B3LYP predicts that TiSnPtSe<sub>6</sub> [P312] (at 6 GPa) has a theoretical lowest direct bandgap of 0.560 eV.

MACE-MPA-0+D3(BJ) (machine-learned potential) gives CdHgZn<sub>4</sub>Te<sub>6</sub> [P3m1] (remark: without LO-TO splitting) a highest phonon wavenumber at q = 0 (without LO–TO splitting) of 188 1/cm.

PBEsol+DMFT predicts that Sr<sub>3</sub>Rh<sub>7</sub>Cu<sub>2</sub> [R-3m] (at 10 GPa) has a long-time d-shell moment in the paramagnet (maximum over sites) of 0.136 μ_B, a maximum short-time (τ = 0) d-shell moment of 1.160 μ_B and a quasiparticle mass renormalisation of 1.219.

HSEsol gives PtZn7Cd [Fmm2] a theoretical bandgap of 0.0 eV.

rigid-ion Morse (force field) predicts that Ca2MnO3 [Immm] (+2.4% uniaxial strain along [010]) has a strain-induced change in total energy of 4.945 meV per atom and a uniaxial normal stress (compression negative) of 4.916 GPa.

vdW-DF2 predicts that YCu2O4 [I41/a] (+3% biaxial strain in the (001) plane) has a net magnetization of 0.1 μB/atom.

r²SCAN+D3(BJ) predicts that Hf<sub>3</sub>S<sub>5</sub>Te [P3m1] (ε<sub>biax</sub> = +2.4% in the (0001) plane) has a density of states N(E) averaged over approximately E<sub>F</sub> ± 0.2 eV of 0.163 states/eV per atom, a strain-induced change in total energy of 12.01 meV per atom and an average in-plane normal stress (+ tensile, − compressive) of 3.481 GPa.

rev-vdW-DF2 gives Zn<sub>2</sub>Hg<sub>2</sub>SSe<sub>3</sub> [R3m] a theoretical bandgap of 0.0 eV.

r²SCAN-L gives ZrIr<sub>3</sub>Ga<sub>2</sub> [P4/mmm] (at 5 GPa) a density of states N(E) averaged over approximately E<sub>F</sub> ± 0.2 eV of 0.345 states/eV per atom.

r²SCAN+D3(BJ)-ATM gives Mg<sub>2</sub>Sc<sub>6</sub>O [Fm-3m] (ε<sub>biax</sub> = -2.4% in the (001) plane) a density of states N(E) averaged over approximately E<sub>F</sub> ± 0.2 eV of 0.968 states/eV per atom, a strain-induced change in total energy of 8.557 meV per atom and an average in-plane normal stress (+ tensile, − compressive) of -2.915 GPa.

LDA gives CsRbCdNiF6 [F-43m] (spins alternating (111) planes) a theoretical bandgap of 1.0 eV.

r2SCAN gives Zr<sub>4</sub>Co<sub>4</sub>AlGa [C2/m] a volume of 16 Å³/atom.

optB86b-vdW gives Pt2NiSn [P4/mmm] (remark: without LO-TO splitting) a highest phonon wavenumber at q = 0 (without LO–TO splitting) of 194 1/cm.

r²SCAN+rVV10 gives WAlO4 [Cmmm] a formation energy per atom of -2.7 eV atom⁻¹.

PBEsol predicts that TiAl3-type Pd<sub>3</sub>In (ε<sub>biax</sub> = -3% in the (001) plane) has a density of states N(E) averaged over approximately E<sub>F</sub> ± 0.2 eV of 0.549 states/eV per atom, a mean magnitude of the group velocity on the Fermi surface of 5.372 10⁵ m/s, a strain-induced change in total energy of 12.26 meV per atom and an average in-plane normal stress (+ tensile, − compressive) of -3.906 GPa.

HSE06 gives In<sub>4</sub>Hf<sub>2</sub>SnO<sub>12</sub> [P1] a theoretical lowest direct bandgap of 3.772 eV.